Computed values

| formula | space group | system | theory | remark | result |
|---|---|---|---|---|---|
| a-Al2SiO5 | - | one triplet O2 molecule, at one cell's bottleneck, in a ring of 4 Al, 2 Si and 6 O atoms, centred 1.46 Å from the nearest atom of the undisturbed glass, closest contact O to O 2.38 Å | PBE0-D3(BJ) on r2SCAN+rVV10 geometries | not checked against measurements; a learned potential made the glass; the search can miss sites where the gas takes an electron or reacts | permeation barrier (highest point on the lowest-barrier path through the glass, relative to the free gas) 2.74 eV; E_TS − E_min for diffusion (TS: highest point of the easiest path through the glass, min: lowest-energy site) 2.65 eV |
| diamond cubic Si | - | H–Fe complex (H_i–Fe_i), charge +1, spin 1, about Cs symmetry, nucleus: Si with 4 Si at 2.36 to 2.37 Å, 3.04 Å from the atom with the most spin | r2SCAN on HSE06 geometries | - | N↑ − N↓ in the atom's Voronoi cell -0.002 electrons |
| Hf2In5 | P4/mbm | r2SCAN structure | HSE06 + Boltzmann transport with a constant mean free path | the same calculation in r2SCAN missed its lab check; so anisotropic that a polycrystal's value can lie far from the mean | Hall carrier density at 295 K from the absolute value of the average Hall coefficient 0.889 ×10²² cm⁻³; μ_H(295 K) per nm of mean free path 3.20 cm2/V·s |
| hydroxylated β-Ga2O3(010) with 5.8 terminal and 5.8 bridging OH/nm² | - | reaction O-H* + ZrCl4 → O-ZrCl3* + HCl (first ligand exchange), 1.37 nm² cell | r2SCAN+rVV10 | other bonds change too | change in activation energy on including ZPE, with the adsorbed state as the initial state -0.10 eV; ZPE correction to the transition state energy, referenced to the separated reactants -0.07 eV; ZPE(separated products) − ZPE(separated reactants) -0.10 eV |